Simulation summary

orthorhombic LaPd2Ge (Pnma) by HSE06 → electronic density of states near the Fermi level (within about 0.4 eV) 0.319 states/eV per atom
trigonal Sr3Zn2Ga (P-3m1) by PBEsol → volume 28 Å^3/atom
monoclinic Ca2Ni2Ga3 (C2/m), (100) facet, film 8.9 angstroms in thickness by r2SCAN → electronic density of states near the Fermi level (within about 0.2 eV) 0.624 states/eV per atom
tetragonal In6As5Sb (P-4m2) by WC → ΔH_f -0.2 eV atom⁻¹
tetragonal Ba2CaAu (P4/mmm), neutral Ca monovacancy, periodic cell with 32 atoms by HSE06 → electronic density of states near the Fermi level (within about 0.4 eV) 0.881 states/eV per atom
NbPtGe (P-6m2), (11-20) surface, 10.8 Å film by r2SCAN → electronic density of states near the Fermi level (within about 0.2 eV) 0.601 states/eV per atom
RbH4VO2F4 (C2/c), neutral F vacancy (site 2 of 2), 24-atom cell by PBEsol → total spin moment m_s of the cell 5 μ_B, highest spin magnetic moment among all atomic sites 2.003 μ_B
tetragonal Fe5Co2Pt2Ni (P4mm), (110) facet, film 5.7 angstroms in thickness by PBEsol → highest spin magnetic moment among all atomic sites 3.193 μ_B
tetragonal ordered LaIr2As0.5P1.5 (P-4m2), Si atom occupying an As lattice site, substitution level 1/4 by HSE06 → substitutional energy -0.6 eV
cubic La3ZrO (Pm-3m), neutral Zr monovacancy, periodic cell with 40 atoms by optB88-vdW → electronic density of states near the Fermi level (within about 0.4 eV) 1.076 states/eV per atom
MnGe4Se5, slab model of the (100) surface, slab thickness of about 9 Å by SOGGA → IP 4.1 eV
Sr2PbC3O9 (C2) by r2SCAN → volumetric mass density 4.386 g/cm3, average nearest-neighbor distance 1.532 Å, cell length a 12.78 Å, lattice parameter b 5.233 Å, unit cell dimension c 6.625 Å, conventional unit cell angle β 106.0 °
monoclinic Zr3Ti3NbN7 (Cm), O atom occupying a N lattice site (site 1 of 7), substitution level 1/21 by HSE06 → substitutional energy -1.7 eV
hexagonal SrMgZn (P-6m2), Cd atom occupying a Zn lattice site, substitution level 1/12 by r2SCAN → electronic density of states near the Fermi level (within about 0.4 eV) 0.708 states/eV per atom
monoclinic InGa2As3 (C2), (100) facet, film 18.4 angstroms in thickness by SevenNet-l3i5 (machine-learned potential) → surface energy per unit area 0.5 J m⁻²
RhCo2Al3 (P4/mmm), (110) surface, 4.1 Å film by HSE06 → theoretical band gap E_g 0.0 eV
triclinic Pb5Sn2Se7 (P-1), In atom occupying a Sn lattice site, substitution level 1/4 by r2SCAN → theoretical gap between the highest occupied and lowest unoccupied levels 0.000 eV
cubic HfAuCuIn (F-43m), (110) facet, film 9.2 angstroms in thickness by PBEsol → work function 4.6 eV
tetragonal ordered Al0.75Ga0.25N (I-42m) by PBEsol → bulk modulus K 198 GPa
hexagonal GdAgSi (P-62m) by PBEsol → electronic density of states near the Fermi level (within about 0.2 eV) 0.183 states/eV per atom, spin polarisation in the vicinity of the Fermi level -6.63 %, shear modulus (VRH average) 55.53 GPa, isotropic Young's modulus in the Voigt–Reuss–Hill (VRH) scheme 139.7 GPa, C11 153.6 GPa, C12 56.34 GPa
monoclinic La2ZnO4 (C2/m) by MS0 (remark: doubtful: it includes the strain energy of another functional's geometry) → ΔH_f -3.0 eV atom⁻¹
monoclinic Ag2CdSiS2Se2 (C2), Mg atom occupying an Ag lattice site, substitution level 1/8 by PBEsol → substitutional energy -1.1 eV
cubic TiNb3Al12 (Im-3m) by HSE06 → theoretical band gap E_g 0.0 eV
orthorhombic Ti3MoRh (Cmcm) by PBEsol → elastic Debye temperature θ_D 425.2 K